{"compound": "In2Ga4P5As", "space_group": "P3m1, trigonal", "method": "DFT (r2SCAN)", "calculated largest energy gap near the Fermi level [eV]": 1.175, "calculated E_LUMO − E_HOMO [eV]": 1.175}
{"compound": "Cd4ZnTe5", "space_group": "I-4", "method": "PET-OMAD-S (machine-learned potential)", "compression modulus [GPa]": 41}
{"compound": "Cd2Zn2S3Se", "space_group": "Amm2, orthorhombic", "system": "indium substituting for zinc, sublattice concentration 1/8", "method": "DFT (LDA)", "calculated largest energy gap near the Fermi level [eV]": 0.748, "calculated E_LUMO − E_HOMO [eV]": 0.000}
{"compound": "Ta4AlSi", "space_group": "P4/mcc, tetragonal", "system": "neutral interstitial boron atom, supercell size: 24 atoms", "method": "DFT (r2SCAN)", "largest displacement magnitude among host-lattice atoms [Å]": 0.459}
{"compound": "ZrCo4Pd", "space_group": "F-43m, cubic", "system": "neutral interstitial carbon atom, supercell size: 24 atoms", "method": "HISS", "near-Fermi-level density of states (DOS, window half-width ≈ 0.4 eV) [states/eV per atom]": 0.302, "spin polarization near E_F [%]": 8.70, "net spin magnetic moment per cell [μB]": 28.43, "largest local magnetic moment (spin contribution) [μB]": 2.138}
{"compound": "Zr2GaC", "space_group": "R-3m", "method": "WC", "near-Fermi-level density of states (DOS, window half-width ≈ 0.4 eV) [states/eV per atom]": 0.395}
{"compound": "Co2NiAu6Ga6", "space_group": "R3, rhombohedral", "method": "vdW-DF-cx", "remark": "doubtful: it includes the strain energy of another functional's geometry", "ΔH_f [eV per atom]": 0.0}
{"compound": "TaPd2Cu (110)", "space_group": "P4/mmm, tetragonal", "system": "8.0 Å thick", "method": "rMS-RPBEl", "remark": "doubtful", "near-Fermi-level density of states (DOS, window half-width ≈ 0.2 eV) [states/eV per atom]": 0.735}